Computed values

compound, space group, system, functional, remark, result
EuBrI, Pnma, "S_{Br} defect, 1/8 substitution", DFT-PBEsol, -, lattice constant a 8.206 Å; lattice constant b 4.677 Å; lattice constant c 9.446 Å; mean distance from the doped site to its 4 nearest neighbours 2.824 Å; change in volume per atom -1.484 %
MgCu₅, C2/m, "(1 0 0) slab, slab thickness = 15.5 Å", WC, -, work function 4.2 eV
Ba2SrCl6, Immm, -, PET-OMat-S (machine-learned potential), -, lowest optical phonon at the zone centre (negative if imaginary) 57.63 cm⁻¹
ZrTi₃Pd₁₂, P4/mmm, "neutral V_{Pd} defect (site 4 of 5), 32-atom cell, μi = μi(pure element)", mBEEF, doubtful: it includes the strain energy of another functional's geometry, defect formation energy 2.2 eV
MnFePtNi₃, P4mm, "(1 1 0) slab, slab thickness = 3.7 Å", DFT-PBEsol, -, mean distance to the nearest neighbour 2.412 Å; distance between the film's outermost nuclei 2.043 Å; shortest distance between two atoms 2.367 Å
TiMn2O6, P-31m, "(10-10) surface, 8.3 Å film", DFT-PBEsol, not the ground state, work function 5.4 eV
Nb3As2P, Imm2, "(010) surface, 15.2 Å film", GAM, -, density of states within about 0.2 eV of the Fermi level 0.466 states/eV per atom
Mg₂Rh, C2/m, -, DFT-r2SCAN, -, density of states within about 0.4 eV of the Fermi level 0.316 states/eV per atom